Q: What does r2SCAN+rVV10 give for R-3m RbTmO2 (10-14) grown on Cc copper germanium sulfide (010)?
A: The work of separation is 0.83 J/m², the shortest distance across is 1.78 Å and the interface dipole is -2.41 eV.

Task: estimate the r2SCAN+rVV10 result for P63/mmc GaSe(0001) on P21 Te2O5(001).
Answer: work of separation 0.18 J/m², shortest distance across 2.86 Å and interface dipole -0.01 eV